First-principles data

crystal; symmetry; method; result; observed
palladium(II) oxide; Fm-3m; r2SCAN; "density 8.87 g/cm³; energy above competing phases 420 meV/atom; cohesive energy 3.64 eV/atom"; PdO (P42/mmc): density = 8.31 g/cm³, cohesive energy = 741 kJ/mol, or 3.84 eV per atom (heats of formation)
ZnSi(OH)6; P21; r2SCAN+rVV10; calculated least direct gap 5.37 eV; -